DFT results

Within DFT (r2SCAN), AcAs (Fm-3m, #225) is found to have a shear modulus G of 41 GPa and a Young's modulus E of 101 GPa. wurtzite-kesterite copper zinc silicon sulfide was studied in DFT (r2SCAN), where its shear modulus G equals 39 GPa and its Young's modulus E equals 101 GPa. Within DFT (r2SCAN), Na2ZnS2 (Ibam, #72) is found to have a shear modulus G of 16 GPa and a Young's modulus E of 41 GPa. Within DFT (r2SCAN), BaAg2SiS4 (I222) is found to have a shear modulus G of 18 GPa and a Young's modulus E of 49 GPa. Within DFT (r2SCAN), NaAg3O2 (Ibam, #72) is found to have a shear modulus G of 16 GPa and a Young's modulus E of 44 GPa. Within r2SCAN+rVV10, aluminum nitride (AlN) (F-43m, #216) is found to have a shear modulus G of 132 GPa and a Young's modulus E of 327 GPa. In experiments on AlN (P63mc), the shear modulus is 131 GPa. In experiments on AlN (hexagonal, P63mc), the Young's modulus is 350 GPa (ceramic, approximate). MnRuSn4 (I422, #97) was studied in DFT (r2SCAN), where its shear modulus G equals 59 GPa and its Young's modulus E equals 147 GPa. Y2Co2Al (Immm, #71) (no spin) was studied in DFT (r2SCAN), where its shear modulus G equals 30.7 GPa and its Young's modulus E equals 83.5 GPa. Hf3InN (Cmcm, #63) was studied in DFT (r2SCAN), where its shear modulus G equals 84 GPa and its Young's modulus E equals 212 GPa. Mn11Ge8 (Pnma, #62) was studied in DFT (r2SCAN), where its shear modulus G equals 63 GPa and its Young's modulus E equals 149 GPa. ordered Mg0.5Hg0.5SiP2 (I-4, #82) was studied in DFT (r2SCAN), where its shear modulus G equals 41 GPa and its Young's modulus E equals 106 GPa. Zr6CoAl2 (P-62m, #189) was studied in DFT-PBEsol, where its shear modulus G equals 55 GPa and its Young's modulus E equals 142 GPa.